Computed values

Within SevenNet-l3i5 (machine-learned potential), the Au5Ba (10-10) surface (space group P6/mmm, hexagonal) (8.0 Å thick) is found to have a surface energy of 0.57 J/m².